Q: What does transition-state theory on RPBE with r²SCAN+rVV10's prefactor give for a W adatom on a pseudomorphic monolayer of Pt on W(110) (remark: not checked against measurements; the added element's arrangement is assumed; the prefactor is assumed, and may be tenfold off)?
A: The per-path rate constant for adatom exchange with a surface atom at 25 °C is 3300 s⁻¹, the per-path rate constant for adatom exchange with a surface atom at 100 °C is 210000 s⁻¹, the per-path rate constant for adatom exchange with a surface atom at 250 °C is 2.4e+07 s⁻¹ and the per-path rate constant for adatom exchange with a surface atom at 400 °C is 3.3e+08 s⁻¹.

Q: What does HSE06 on r²SCAN geometries give for an O atom (bonded to 2 Ga; to 3 Ga without the defect; 2.45 Å from the defect) at interstitial H (charge -1; as H on metal; nearest metals Ga at 1.6 Å, Ga at 2.0 Å, Ga at 2.4 Å, In at 3.1 Å and Ga at 3.2 Å) in amorphous In-Ga-O with In:Ga = 1:5 (remark: such values missed their lab check; a learned potential made the glass; usually not the lowest form at this charge)?
A: The ¹⁷O C_Q is -6.55 MHz.

Q: What does r²SCAN + a Boltzmann size-effect model give for FeSi-type AlPt ((001) surface orientation, [100] transport direction, no grain boundaries, purely diffuse surface scattering) (remark: not checked against measurements; its bulk resistivity comes from a calculation that missed its lab check; leaves out conduction by topological surface states)?
A: The line resistivity at 295 K (5 nm CD, aspect ratio 1) is 97.6 uOhm cm, the line resistivity at 295 K (10 nm CD, aspect ratio 1) is 62.1 uOhm cm and the line resistivity at 295 K (20 nm CD, aspect ratio 1) is 42.8 uOhm cm.

Task: estimate the DFT-r2SCAN result for an O atom (bonded to 3 In and 1 Zn; 3.63 Å from the defect) at interstitial H (charge -1; as H on metal; nearest metals In at 1.9 Å, Ga at 2.0 Å, Ga at 2.1 Å, Ga at 2.8 Å and Zn at 3.4 Å) in amorphous 4:2:3 indium-gallium-zinc oxide (remark: such values missed their lab check; a learned potential made the glass; usually not the lowest form at this charge).
Answer: ¹⁷O C_Q 1.34 MHz and quadrupolar asymmetry parameter ηQ 0.51

Q: What does PBEsol ΔSCF on r²SCAN+rVV10 geometries give for a Zr atom (in C6H17N2OZr; bonded to 2 N and O, and to 2 O of the surface) of the adsorbed product of the step O-Zr(NEtMe)3* + H2O → O-Zr(NEtMe)2(OH)* + HNEtMe (earlier: Zr(NEtMe)4 binds at O-H and loses NEtMe as HNEtMe) on low-cristobalite SiO2 (101) facet terminated by single silanols at 4.9/nm² (adsorption density 0.61 nm⁻²) (remark: its lab check passed, but had no case like this; its calibration, in a metal, may not carry over; the product may have lower forms; less sure for a transition metal in a compound)?
A: The Zr 3d5/2 XPS binding energy referred to the vacuum level of the surface before adsorption and calibrated to a single measured peak is 186.00 eV.

Q: What does scalar-relativistic Hartree-Fock give for a neutral Br atom interacting with a neutral Y atom in vacuum (energies in the center-of-mass system, collision at zero impact parameter, lowest state found) (remark: not checked against measurements)?
A: The minimum internuclear distance at a collision energy of 1 eV is 1.980 angstrom, the minimum internuclear distance at a collision energy of 3 eV is 1.901 angstrom, the minimum internuclear distance at a collision energy of 10 eV is 1.726 angstrom, the minimum internuclear distance at a collision energy of 30 eV is 1.484 angstrom, the minimum internuclear distance at a collision energy of 100 eV is 1.162 angstrom and the minimum internuclear distance at a collision energy of 300 eV is 0.881 angstrom.

Q: What does HSE06+rVV10 on r²SCAN+rVV10 geometries give for one Hf atom on free-standing monolayer 1T-HfS2 with one S vacancy in the upper face (remark: the same calculation in r2SCAN+rVV10 missed its lab check)?
A: The penetration transition-state energy vs. free atom is -2.67 eV and the energy relative to an adatom on the pristine sheet at the transition state for passing through is 2.00 eV.

Q: What does DFT-r2SCAN give for wurtzite GaN containing 16.7 at.% lanthanum relative to total cations ((0001) layer biaxially strained by 0%, one Ga40La8N48 quasirandom cell, no configurational averaging) (remark: the same calculation in r2SCAN+rVV10 missed its lab check)?
A: The ε∞ (E ⊥ c) is 6.19 and the high-frequency dielectric constant parallel to the c axis is 6.27.

Q: What does r²SCAN-D4/SMD//B3LYP-D4 give for Al-N bond breaking by HF2⁻(aq) in AlN modeled as an Al(OH)2(H2O)-NHAl(OH)2(H2O) cluster (3 added explicit waters, c(etchant) = 1 mol/L, via initial addition of the new group to the metal) (remark: this method missed its lab check; includes the metal's uptake of water; the metal may hold too few waters; forms with a further bridge, which can be much lower, were left out)?
A: The ΔG(separated reactants → reactant complex) at 25 °C is -15.8 kJ mol⁻¹, the ΔG‡(TS1) vs. separated reactants (Al–F formation, 25 °C) is 11.5 kJ mol⁻¹, the free energy of intermediate 1 (bond not yet cleaved, new ligand other than water bound to the metal) at 25 °C with respect to the separated reactants is -41.7 kJ mol⁻¹, the G(TS2) − ΣG(isolated reactants) for the Al–F bond-forming step at 25 °C is -1.0 kJ mol⁻¹, the ΔG(separated reactants → Int2) at 25 °C, with the bond still intact and a new ligand other than water on the metal is -70.7 kJ mol⁻¹ and the Gibbs free energy of TS3 (Al-N bond cleavage) relative to the separated reactants at 25 °C is -28.0 kJ mol⁻¹.

Task: estimate the LAK result for hexagonal tantalum rhenium silicide TaReSi (#189) (r2SCAN lattice parameters and atomic positions).
Answer: Sharvin conductance per unit area through the (0001) plane 0.515 ×10¹⁵ S/m², Sharvin conductance per unit area through the (10-10) plane 0.357 ×10¹⁵ S/m², Sharvin conductance per unit area through the (11-20) plane 0.361 ×10¹⁵ S/m² and Sharvin conductance per unit area through the (10-11) plane 0.508 ×10¹⁵ S/m²

Q: What does HSE06-D3(BJ)//r²SCAN+rVV10 give for the reaction O-H* + Ru(EtCp)2 → O-Ru(EtCp)* + EtCpH (Ru(EtCp)2 = bis(ethylcyclopentadienyl)ruthenium) at a full inhibitor layer of acetylacetone (enol) (bound by Hacac + OH* → C5H7O2* + H2O; 3.6 per nm²) on amorphous Al2O3 film surface with an areal OH density of 7.2/nm² (1.11 nm² surface unit cell) (remark: not checked against measurements; crowded by its periodic images; from a constrained structure, not a true saddle; one patch of a glass that a learned potential made; the slab has a lower form)?
A: The ETS − EIS, with the adsorbed state as initial state (IS) is 5.11 eV.

Q: What does RPBE give for cubic Al (#225) (tensile axis ∥ [100], all other σij = 0) (remark: not checked against measurements; in r2SCAN an instability sets in before the peak)?
A: The engineering strain at the peak of the tensile stress–strain curve is 35 %.

Task: estimate the binary-encounter-Bethe (BEB) theory on Hartree-Fock orbitals with an ωB97M-V threshold result for gaseous TiMeCl2 (name: dichloro(methyl)titanium) (remark: not checked against measurements; Hartree-Fock's electronic state may differ from DFT's).
Answer: total electron-impact ionization cross section Q_ion(10 eV) 0.0940 Å², total electron-impact ionization cross section Q_ion(12 eV) 0.269 Å², total electron-impact ionization cross section Q_ion(15 eV) 1.50 Å², total electron-impact ionization cross section Q_ion(20 eV) 4.61 Å², total electron-impact ionization cross section Q_ion(30 eV) 8.56 Å² and total electron-impact ionization cross section Q_ion(50 eV) 11.7 Å²

Task: estimate the ωB97M-V/C-PCM//B3LYP-D4 result for B–O bond scission by F⁻(aq) in the B(OH)F–OSi(OH)3 cluster model of borosilicate glass (3 additional explicit water molecules, 1 M etchant, associative mechanism) (remark: this method missed its lab check).
Answer: ΔG(separated reactants → reactant complex) at 25 °C -11.5 kJ mol⁻¹, ΔG‡(TS1) vs. separated reactants (B–F formation, 25 °C) 8.3 kJ mol⁻¹, G(adduct intermediate) − G(separated reactants) at 25 °C -41.6 kJ mol⁻¹ and relative Gibbs energy of the post-reaction complex (25 °C, separated reactants as zero) -31.2 kJ mol⁻¹

Q: What does DFT-r2SCAN give for an O atom (bonded to 3 In and 1 Ga at 1.86 to 2.35 Å) in amorphous 5:1:6 indium-gallium-zinc oxide (pristine structure from quench run 2) (remark: such values missed their lab check; a learned potential made the glass)?
A: The ¹⁷O C_Q is 3.21 MHz and the quadrupolar asymmetry parameter ηQ is 0.86.

Q: What does optB88-vdW//rev-vdW-DF2 give for dissociation of adsorbed HCl into Cl* and H* on Mo(321) at a Cl precoverage of 9.0 nm⁻² (1.11 nm² surface supercell) (remark: not checked against measurements; the layer rearranges into a higher form than its reference, and a lower one may exist)?
A: The ΔrE for separately adsorbed species is -1.17 eV.

Task: estimate the DFT-PBEsol result for anti-site disordering in orthorhombic nickel silicide Ni2Si (#62) (long-range order parameter S = 0.74, with 1 fully ordered and 0 fully disordered) (remark: a cell changed shape, which a film might not allow).
Answer: DOS at EF 0.55 states/(eV atom) and total energy per atom referenced to the perfect lattice 0.149 eV/atom

Task: estimate the optB88-vdW//rev-vdW-DF2 result for the reaction AlH3Cl* → AlH2Cl* + H* on Al-terminated θ-CuAl2(001) (remark: the same calculation in rev-vdW-DF2 missed its lab check).
Answer: barrier height from the adsorbed reactant to the transition state 0.51 eV

Task: estimate the LAK on r²SCAN geometries result for an O atom (bonded to 1 In and 2 Ga; 2.98 Å from the defect) at an O vacancy holding one H (charge -1; as H on metal; the missing O was bonded to 1 In and 2 Ga; nearest metals Ga at 1.6 Å, Ga at 2.2 Å, In at 2.5 Å, Ga at 2.7 Å and Ga at 3.5 Å) in amorphous 2:3:1 indium-gallium-zinc oxide (remark: such values missed their lab check; a learned potential made the glass; it may ionize in a larger cell; metals trap two of the electrons, and in HSE06 such forms are almost never as stable as charge +1).
Answer: ¹⁷O C_Q 4.65 MHz

Task: estimate the DFT-HSE06 result for a Si atom (bonded to 3 O at 1.63 to 1.65 Å and 1 Si at 2.47 Å; 1.4 Å from the defect's centre; 2.2 Å into the amorphous SiO2 from the Si/SiO2 interface at the channel's lower face) at an O vacancy (charge 0; 0.9 Å into the amorphous SiO2 from the Si/SiO2 interface at the channel's lower face) in a stack of HfO2/SiO2 on Si(001) (remark: one small model of the interface).
Answer: IAO atomic charge of silicon in the electronic ground state 1.46 e

Task: estimate the r²SCAN on r²SCAN+rVV10 geometries result for an O atom (in ClMoO2; bonded to Mo; accepting an H bond from O; one of 2 alike) of the adsorbed product of the step O-H* + MoO2Cl2 → O-MoO2Cl* + HCl on 4H-SiC(0001), with one OH on each top Si atom (coverage 1.02 per nm²) (remark: an idealized termination; the product may have lower forms; less sure, as electrons probably drifted into a level that the hole pulls down).
Answer: Bader charge of O with the core hole (hole charge included) -0.52 e and Bader electron gain ΔN of the adsorbate in response to core ionization (overestimates the transferred charge) 0.32

Q: What does PBEsol (partly with r²SCAN force constants) + T-matrix and Boltzmann transport give for Zr_{Si} in Si (neutral, Zr relaxed off-center) (remark: the same calculation in r2SCAN missed its lab check; from a small supercell, whose images affect the defect strongly)?
A: The critical defect density nc for a 10% loss of lattice thermal conductivity (LTC) at room temperature is 2.5e+18 per cm³ and the critical defect density nc for a 50% loss of lattice thermal conductivity (LTC) at room temperature is 5.2e+19 per cm³.

Task: estimate the LAK on r²SCAN geometries result for the 3C polytype of SiC (F-43m) with aluminum substituting for 3.12% of the silicon at a dopant density of 1.5×10²¹ cm⁻³ (periodically doped with neutral impurities, r2SCAN cell parameters from before doping, excluding SOC) (remark: the same calculation in HSE06 missed its lab check).
Answer: calculated energy gap change due to doping, between the band edges of host character -0.021 eV

Q: What does PBE0-D3(BJ) give for the gas-phase reaction ZnMe(CH2Ph) → ZnMe + CH2Ph?
A: The Zn-C bond length to the leaving ligand in the reactant is 1.948 angstrom, the total Wiberg-Mayer bond order to the dissociating ligand is 0.50, the inverse compliance constant of the breaking bond is 210 N/m, the Bader fragment charge of the leaving ligand before dissociation is -0.43 e and the De (frozen fragment geometries) is 305 kJ mol⁻¹.